Computed values

When CrMn4Co10Si5 (space group R-3m) is calculated with r²SCAN, the bulk modulus is 238 GPa.

We ran r²SCAN on L11 PdAg (space group R-3m) and found that its bulk modulus is 142 GPa.

We ran r²SCAN on Ti2MoCu (space group Fm-3m) and found that its bulk modulus is 166 GPa.

When skutterudite Co2Ge3S3 (space group R-3) is calculated with r²SCAN, the bulk modulus is 119 GPa.

We ran r²SCAN on LiPtGa2 (space group Fm-3m) and found that its bulk modulus is 121 GPa.

When As₃GeInZn (space group C222₁, orthorhombic) is calculated with r²SCAN, the bulk modulus is 65 GPa.

We ran r2SCAN+rVV10 on SbSc₅Zn₂ (space group I4/mcm, tetragonal) and found that its bulk modulus is 79 GPa.

We ran r2SCAN+rVV10 on Se4N4 (space group C2/c) and found that its bulk modulus is 15 GPa.

We ran GGA-PBEsol on COSc₂ (space group R3̄m, rhombohedral) and found that its bulk modulus is 173 GPa.

We ran r2SCAN+D4 on Y6C2N (space group C2/m) and found that its bulk modulus is 71 GPa.

When Heusler Ni2MnSn (space group Fm-3m) is calculated with r²SCAN, the bulk modulus is 153 GPa.

When N₅Ti₈ (space group P4̄m2, tetragonal) is calculated with r²SCAN, the bulk modulus is 220 GPa.